First-principles data

DFT-HSE06 gives rutile CrO2 in P42/mnm a largest spin moment on one atom of 2.285 μB.
DFT-HSE06 predicts that a tellurium substitutional on antimony in Ba4 Bi1 O1 Sb1 in I4mm, No. 107 (1 in 5) has a largest spin moment on one atom of 0.014 μB.
DFT-HSE06 predicts that a (100) thin film of Ge3 O8 Zn2 (about 10 Å thick (on the ordered crystal's own axes), with Cu for the outermost Zn) has a largest spin moment on one atom of 0.757 μB.
DFT-PBEsol predicts that the (110) surface plane of Fe1 Ni1 Sn2 V2 in I-42d, No. 122 (4.1 Å film) has a largest spin moment on one atom of 1.334 μB.
HISS gives Pt substituting for Ni in Ir2CoNi in I4/mmm (1 in 8) a largest spin moment on one atom of 2.391 μB.
r2SCAN+rVV10 predicts that the (010) surface plane of B2 Ba2 Mn1 O6 in C2/m, No. 12 (8.0 Å film) (remark: not the ground state) has a largest spin moment on one atom of 4.357 μB.
WC predicts that F6 Li2 Mg1 Mn1 in R3, No. 146 has a largest spin moment on one atom of 4.561 μB.
DFT-r2SCAN gives Ba1 F4 Mn1 in Cmc21, No. 36 (remark: not the ground state) a largest spin moment on one atom of 4.382 μB. In experiments on it, the ordered moment is 4.8 μB (for Mn, neutron diffraction).
DFT-HSE06 predicts that a zirconium substitutional on barium (6-fold site) in Ba3 O8 V2 in R-3m, No. 166 (16.7% Zr) (remark: doubtful: two programs disagree under PBEsol) has a largest spin moment on one atom of 1.558 μB.
DFT-PBEsol predicts that In substituting for Zn in Ta2FeIr2NiZn2 in P-4m2 (1 in 8) (remark: doubtful) has a largest spin moment on one atom of 0.243 μB.
DFT-PBEsol predicts that Br3 Ni1 Rb1 in P63/mmc, No. 194 (remark: not the ground state) has a largest spin moment on one atom of 1.366 μB.
DFT-r2SCAN predicts that a molybdenum substitutional on germanium in α-quartz GeO2 in P3121, No. 152 (1 in 9) (remark: doubtful: differences from other cells or methods may come from unequal k-meshes, smearings or other settings) has a largest spin moment on one atom of 1.113 μB.
DFT-PBEsol gives the (11-20) surface plane of Cl6 Cs1 In1 V1 in P312, No. 149 (6.5 Å film) (remark: not the ground state) a largest spin moment on one atom of 2.287 μB.
r2SCAN+rVV10 gives Te substituting for Br in Y2O2BrI in P4mm (1 in 4) (remark: doubtful: differences from other cells or methods may come from unequal k-meshes, smearings or other settings) a largest spin moment on one atom of 0.641 μB.
DFT-r2SCAN gives a (100) thin film of Cd1 Mg1 O6 Zn4 (about 13 Å thick ({001} on the underlying tetragonal axes), with Ni for the outermost Zn) a largest spin moment on one atom of 1.680 μB.
PBEsol+U gives F6 Fe1 Li1 Tl2 in Fm-3m, No. 225 a largest spin moment on one atom of 4.243 μB.